{"formula": "fluorinated monoclinic HfO2(-111) surface at a F coverage of 18.3 nm⁻²", "case": "reaction Hf(CF3COO)3* + F* + CF3COOH(g) → Hf(CF3COO)4* + HF(g) at a top Hf atom (originally bonded to 6 F; already out on the surface, 6.3 Å from its lattice site), rebuilt surface structure, A_cell = 1.31 nm²", "xc": "ωB97M-V//r2SCAN+rVV10", "remark": "not checked against measurements; crowded by its periodic images; includes a rearrangement of the surface; the surface has many rebuilt forms, and lower ones may exist; the surface is metastable, as it has a lower form", "ligand uptake energy (negative = exothermic) [eV]": -0.68}
{"formula": "amorphous ZrF4", "case": "reaction Zr(NMe2)* + F* + HNMe2(g) → Zr(NMe2)2* + HF(g) at a top Zr atom (originally bonded to 6 F), 1.39 nm² cell", "xc": "RPBE//r2SCAN+rVV10", "remark": "not checked against measurements; a state may be metastable; one site of one small amorphous model", "ligand uptake energy (negative = exothermic) [eV]": 1.96}
{"formula": "sixfold-coordinated site on GaF3(01-12)", "case": "reaction Ga(C2H5)* + F* + C2H6(g) → Ga(C2H5)2* + HF(g) at a top Ga atom (originally bonded to 6 F), surface unit cell of 2.01 nm²", "xc": "ωB97M-V//r2SCAN+rVV10", "remark": "not checked against measurements; a state may be metastable", "ligand uptake energy (negative = exothermic) [eV]": 2.62}
{"formula": "amorphous-state HfF4", "case": "reaction Hf(OCH3)3* + F* + CH3OH(g) → Hf(OCH3)4* + HF(g) at a top Hf atom (originally bonded to 6 F), surface unit cell of 1.39 nm²", "xc": "rev-vdW-DF2//r2SCAN+rVV10", "remark": "not checked against measurements; a state may be metastable; one site of one small amorphous model", "ligand uptake energy (negative = exothermic) [eV]": 0.51}
{"formula": "MgF2(110) facet", "case": "reaction Mg(OCH3)* + F* + Si(CH3)3(OCH3)(g) → Mg(OCH3)2* + SiF(CH3)3(g) at a top Mg atom (originally bonded to 5 F), surface unit cell of 1.58 nm²", "xc": "r2SCAN+rVV10", "remark": "not checked against measurements; a state may be metastable", "ligand uptake energy (negative = exothermic) [eV]": 0.15}
{"formula": "6-coordinate surface site on α-AlF3(01-12)", "case": "reaction Al(CH3)2* + F* + Al(CH3)3(g) → Al(CH3)3* + AlF(CH3)2(g) at a top Al atom (originally bonded to 6 F), surface unit cell of 1.92 nm²", "xc": "rev-vdW-DF2//r2SCAN+rVV10", "remark": "not checked against measurements", "ligand uptake energy (negative = exothermic) [eV]": 0.52}
{"formula": "β-PbF2(111)", "case": "reaction Pb* + CO(g) → Pb(CO)* at a top Pb atom (originally bonded to 7 F), 1.35 nm² cell", "xc": "HSE06-D3(BJ)//r2SCAN+rVV10", "remark": "not checked against measurements; a state may be metastable", "ligand uptake energy (negative = exothermic) [eV]": 1.50}
{"formula": "sixfold-coordinated site on ScF3(100)", "case": "reaction Sc(OCH3)* + F* + Si(CH3)3(OCH3)(g) → Sc(OCH3)2* + SiF(CH3)3(g) at a top Sc atom (originally bonded to 6 F), surface unit cell of 1.62 nm²", "xc": "RPBE//r2SCAN+rVV10", "remark": "not checked against measurements", "ligand uptake energy (negative = exothermic) [eV]": 0.14}
{"formula": "fluorinated α-phase Al2O3(0001) with 10.2 F per square nanometre", "case": "reaction Al* + CO(g) → Al(CO)* at a top Al atom (originally bonded to 3 F and 3 O), rebuilt surface structure, A_cell = 1.37 nm²", "xc": "RPBE//r2SCAN+rVV10", "remark": "not checked against measurements; the surface has many rebuilt forms, and lower ones may exist", "ligand uptake energy (negative = exothermic) [eV]": -0.47}
{"formula": "clean rutile SnO2(110) surface", "case": "reaction Sn(Me2amd)2* + H(Me2amd)(g) → Sn(Me2amd)3* + H* (on O) (Me2amd = N,N'-dimethylacetamidinate) at a top Sn atom (originally bonded to 5 O), surface unit cell of 1.29 nm²", "xc": "HSE06-D3(BJ)//r2SCAN+rVV10", "remark": "not checked against measurements; a state may be metastable; sensitive to the slab's thickness", "ligand uptake energy (negative = exothermic) [eV]": 0.12}